First-principles data

With r2SCAN, we obtain for Ti$_3$O$_4$ (space group Fmmm) an a-axis length of 5.831 angstrom, a lattice parameter b of 5.858 angstrom, a length of lattice vector c of 8.175 angstrom, a theoretical density of 4.939 g/cm^3, an average nearest-neighbor distance of 2.054 angstrom and a mean interatomic distance between titanium and its 6 nearest neighbouring atoms of 2.064 angstrom.
With r2SCAN, we obtain for a $\mathrm{O_{i}}$ (q = 0) center in HgIr$_2$O$_6$ (space group P$\bar{3}$1m) (27-atom host supercell, chemical potentials taken from the elemental phases) a formation energy E$_f$ of 1.4 eV.
Calculations on PbSn$_2$TeO$_4$Br$_2$ (space group Amm2) with MS0 (remark: doubtful: it includes the strain energy of another functional's geometry) yield an excess enthalpy over a mechanical mixture of Amm2 Pb$_3$TeO$_4$Br$_2$ and Amm2 Sn$_3$TeO$_4$Br$_2$ of 5.434 meV/atom.
With r2SCAN, we obtain for a vanadium atom occupying a tungsten lattice site (site 1 of 2) in WCa$_3$O$_6$ (space group R$\bar{3}$) (1-in-4 replacement) (remark: doubtful) a substitution energy E$_{sub}$ of 2.7 eV.
With r2SCAN, we obtain for Ga$_8$ZnRu$_3$Sc$_3$ (space group Pm$\bar{3}$m) (long dopant–dopant distance) a near-Fermi-level density of states (DOS, window half-width ≈ 0.4 eV) of 0.381 states/eV per atom.
With HSE06, we obtain for Pb substituting for Sn (next to 1 Ge, 1 Si and 2 Sn) in Sn3Ge5Si6 (space group P1) (1 in 6) a calculated HOMO-LUMO energy gap ΔE$_{HL}$ of 0.159 eV.
With r²SCAN+rVV10, we obtain for a $\mathrm{Ta_{Po}}$ center in PoSbBr (space group P3m1) (1-in-9 replacement) a total spin moment per cell of 0.966 Bohr magnetons and a largest on-site spin moment of 0.500 Bohr magnetons.
With r2SCAN, we obtain for the (100) surface of K2TlPO4 (space group Imm2) (11.3 Å film) an ionization potential (IP) of 5.0 eV.
With r²SCAN+D4, we obtain for a $\mathrm{N_{i}}$ (q = 0) center in LaBaNO (space group Pca2$_1$) (32-atom host supercell, chemical potentials taken from the elemental phases) (remark: doubtful: it includes the strain energy of another functional's geometry) a formation energy E$_f$ of 0.4 eV.
Calculations on a $\mathrm{Hg_{S}}$ (q = 0) center (next to 1 Hg and 3 Mg) in ZnHg$_2$Mg$_2$S$_5$ (space group Cm) (30-atom host supercell, chemical potentials taken from the elemental phases) with PBEsol (remark: doubtful: two programs disagree under PBEsol) yield a formation energy E$_f$ of 3.5 eV.
Calculations on a (11$\bar{2}$0)-oriented surface of Al$_2$La$_2$Se (space group R$\bar{3}$m) (film thickness 8.7 Å) with PBEsol yield a near-Fermi-level density of states (DOS, window half-width ≈ 0.2 eV) of 0.674 states/eV per atom.
Calculations on a (11$\bar{2}$0)-oriented surface of wurtzite AlAs (space group P6$_3$mc) (film thickness 10.0 Å) with HSE06@PBE yield an ionization potential (IP) of 5.8 eV. In the lab, AlAs (F-43m) shows an ionisation energy of 6 eV.
With HSE06, we obtain for a (11$\bar{2}$0)-oriented surface of Zr$_2$O (space group P$\bar{3}$m1) (film thickness 6.5 Å) a near-Fermi-level density of states (DOS, window half-width ≈ 0.2 eV) of 0.509 states/eV per atom.
Calculations on a $\mathrm{V_{Si}}$ (q = 0) center in SnGe$_2$Si$_3$N$_8$ (space group R3m) (supercell size: 28 atoms) with LDA yield a calculated max. energy gap near E$_F$ of 1.851 eV and a calculated HOMO-LUMO energy gap ΔE$_{HL}$ of 0.000 eV.
Calculations on BaNiO2 (space group P3121) with r²SCAN+rVV10 yield a ΔE$_f$ of -2.0 eV per atom.
Calculations on a (100)-oriented surface of Ru$_2$LaGeN (space group Cmcm) (film thickness 7.9 Å) with r2SCAN yield a WF of 3.7 eV.